{"formula": "monoclinic ordered Hf₀.₅Ti₀.₅GeSi", "sg": "C2", "case": "(100) surface plane, 4.3 Å film", "xc": "GGA-PBE", "electronic DOS in a window of about ±0.2 eV centered on the Fermi energy [states/eV per atom]": 0.653}
{"formula": "tetragonal MoO₂", "xc": "GGA-PBE", "heat of formation [eV per atom]": -1.8, "expt.": "formation enthalpy -130 kcal/mol (tetragonal, TiO2 type, 298 K)"}
{"formula": "tetragonal PdPb₂", "sg": "I4/mcm", "case": "Ni_Pd center, 1 in 8", "xc": "r²SCAN", "remark": "doubtful: it includes the strain energy of another functional's geometry", "energy of substitution [eV]": 1.0}
{"formula": "tetragonal LiMnAs", "sg": "P4/nmm", "case": "Zn_Li center, 1 in 8", "xc": "r²SCAN", "remark": "doubtful", "electronic DOS in a window of about ±0.4 eV centered on the Fermi energy [states/eV per atom]": 0.192}
{"formula": "monoclinic ordered CoGe₀.₅Si₀.₅", "sg": "P2₁", "case": "(100) surface plane, 13.5 Å film", "xc": "GGA-PBEsol", "surface energy σ [J/m^2]": 1.8}
{"formula": "monoclinic ordered Al₀.₅In₀.₅B₅As₆", "sg": "Cm", "xc": "GGA-PBE", "cell volume per atom [Å^3/atom]": 16}
{"formula": "cubic Li₂AgIn", "sg": "F4̄3m", "case": "(110) surface plane, 6.9 Å film", "xc": "SevenNet-l3i5 (machine-learned potential)", "surface energy σ [J/m^2]": 0.5}
{"formula": "cubic TaW₃", "sg": "Fm3̄m", "case": "(110) surface plane, 6.7 Å film", "xc": "EAM (force field)", "surface energy σ [J/m^2]": 2.4}
{"formula": "monoclinic ordered Hf₀.₅Zr₀.₅N", "sg": "C2/m", "case": "(010) surface plane, 8.1 Å film", "xc": "revPBE", "electronic DOS in a window of about ±0.2 eV centered on the Fermi energy [states/eV per atom]": 0.559}
{"formula": "orthorhombic Pd₃Ni₄Ge₄Si", "sg": "Fmm2", "case": "Zn_Pd center (site 1 of 2), 1 in 6", "xc": "GGA-PBEsol", "energy of substitution [eV]": 0.8}
{"formula": "orthorhombic ordered W₀.₅Mo₀.₅Te₂", "sg": "Pmmn", "case": "two-dimensional crystal, 1 layer", "xc": "HSE06@PBE", "calculated bandgap energy [eV]": 1.5}
{"formula": "PdNiSi2", "sg": "Pmc21", "xc": "PET-OMat-S (machine-learned potential)", "heat of formation [eV per atom]": -0.5}
{"formula": "tetragonal Pb₂TiTaO₆", "sg": "P4/mmm", "case": "neutral Tiᵢ center, 30-atom cell, from the pure elements", "xc": "GGA-PBE", "energy of formation [eV]": 2.4}
{"formula": "cubic K₄SnTe₄", "sg": "P4̄3m", "case": "neutral V_Te center, 36-atom cell, from the pure elements", "xc": "GGA-PBEsol", "energy of formation [eV]": 0.7}
{"formula": "tetragonal Na₃PSe₄", "sg": "P4̄2₁c", "xc": "PBE0@PBE", "calculated lowest direct band-gap energy E_dir [eV]": 2.745}
{"formula": "tetragonal ordered In₀.₄Ga₀.₆P₀.₂As₀.₈", "sg": "I4̄m2", "case": "(100) surface plane, 8.2 Å film", "xc": "PET-OMat-S (machine-learned potential)", "surface energy σ [J/m^2]": 0.5}
{"formula": "beta-ZrNCl", "xc": "r²SCAN+D3(BJ)", "directional harmonic mean hole mass ⟨1/mh*⟩⁻¹ [m_0]": 0.962}
{"formula": "tetragonal Li₂HgI₄", "sg": "P4̄2m", "xc": "PET-OMat-S (machine-learned potential)", "shear modulus (VRH average) [GPa]": 4.52, "Young's modulus (Voigt–Reuss–Hill average) [GPa]": 11.86, "c11 [GPa]": 14.03, "c12 [GPa]": 7.28, "c13 [GPa]": 9.52, "c33 [GPa]": 14.67}
{"formula": "hexagonal LaY₂", "sg": "P6̄m2", "case": "(112̄0) surface plane, 3.6 Å film", "xc": "PET-OMat-S (machine-learned potential)", "surface energy σ [J/m^2]": 1.0}
{"formula": "monoclinic ordered Mg₀.₁₂₅Zn₀.₁₂₅Cd₀.₇₅S₀.₃₇₅Se₀.₆₂₅", "sg": "Cm", "xc": "DFT-LDA", "electron effective mass [m_0]": 0.10}
{"formula": "W₃Te₅Se", "case": "two-dimensional crystal", "xc": "GGA-PBEsol", "remark": "doubtful: the cell and its end members may not have kept one structure", "enthalpy of mixing from the two-dimensional end members WTe₂ and WSe₂ of the same structure type [meV per atom]": 7.253}
{"formula": "LaYAl2O6", "sg": "Imm2", "case": "neutral Y-on-La antisite, 60-atom cell", "xc": "GGA-PBEsol", "calculated widest band gap in the vicinity of the Fermi level [eV]": 4.139, "calculated occupied-unoccupied gap [eV]": 4.139}
{"formula": "GeSiN2O", "sg": "Cc", "xc": "GGA-PBEsol", "minimum nearest-neighbour distance [Å]": 1.630}
{"formula": "tetragonal YSc₂InN₄", "sg": "I4̄m2", "case": "neutral V_Y center, 32-atom cell", "xc": "GGA-PBEsol", "mean radial displacement of the defect's first coordination shell (positive outward) [Å]": 0.073, "largest host-atom relaxation distance [Å]": 0.120}
{"formula": "trigonal CoAgCuIn", "sg": "P3m1", "xc": "MS2", "magnetic moment per atom [μ_B/atom]": 0.4}
{"formula": "Ti2Mo5", "sg": "C2/m", "case": "(100) surface, 9.8 Å film", "xc": "GGA-PBE", "remark": "doubtful: it includes the strain energy of another functional's geometry", "surface energy σ [J/m^2]": 2.5}
{"formula": "Sc2InGaN4", "sg": "Pmm2", "xc": "MACE-MPA-0 (machine-learned potential)", "cell volume per atom [Å^3/atom]": 11}
{"formula": "KSbO3", "sg": "R-3", "case": "(11-20) surface, 11.0 Å film", "xc": "HSE", "valence band maximum below the vacuum level [eV]": 7.5}
{"formula": "TlGaSSe", "case": "two-dimensional crystal", "xc": "PBE+D3(BJ)", "remark": "doubtful", "EA [eV]": 4.8}
{"formula": "CuPt-ordered GaP₀.₅As₀.₅", "xc": "WC", "cell volume per atom [Å^3/atom]": 22}
{"formula": "Nb₂CS₂", "case": "two-dimensional crystal", "xc": "DFT-LDA", "work function Φ [eV]": 5.7}
{"formula": "cubic Na₃SbS₄", "sg": "I4̄3m", "case": "(001) surface plane, 14.2 Å film", "xc": "GGA-PBEsol", "calculated lowest direct band-gap energy E_dir [eV]": 2.001}